Compound & System & Method & Remark & Result \\
\hline
P vacancy with added F near the interface of pseudomorphic In0.5Ga0.5As on InP(001) & distance from interface 1 into the InP: 2.3 Å & TASK & one site in one model; one charge is only metastable; includes a wider rearrangement of the stack; its depth differs with its charge; the same calculation in HSE06 missed its lab check & E(0/-1) − E_V, with E_V of In0.5Ga0.5As 1.28 eV; E(0/-2) − E_V, with E_V of In0.5Ga0.5As 1.20 eV; E(-1/-2) − E_V, with E_V of In0.5Ga0.5As 1.11 eV \\
near-interface H_i at the In0.5Ga0.5As(110)/Al2O3 interface & 6.0 Å into the amorphous Al2O3 from interface 2, the lower (110) face of In0.5Ga0.5As against Al2O3, bonded to 1 O at charge +1, bonded to 2 Al at charge -1 & TASK & one site in one model; includes a wider rearrangement of the stack; its depth differs with its charge; the same calculation in HSE06 missed its lab check & E(+1/-1) − E_V, with E_V of In0.5Ga0.5As 0.03 eV \\